Computed values

Compound, Space group, Functional, Average volume per atom [Å3/atom]
Ti6K5Te12, "Pm, monoclinic", r2SCAN+rVV10, 30
PdSi3, "R-3m, rhombohedral", DFT (r2SCAN), 18
IrInO, "P-3, trigonal", DFT (r2SCAN), 15
PtMn3B, "Pm-3m, cubic", DFT (r2SCAN), 13